First-principles data

formula, method, Pt-P bond length to the leaving ligand in the reactant [Å], total Mayer-Wiberg bond order to the leaving ligand, k_rel (relaxed force constant) of the bond undergoing dissociation [N/m], atoms-in-molecules (AIM) charge on the leaving ligand in the reactant [e], De (frozen fragment geometries) [kJ/mol]
the gas-phase reaction Pt(PF3)4 → Pt(PF3)3 + PF3, PBE0-D3(BJ), 2.226, 0.57, 206, 0.12, 191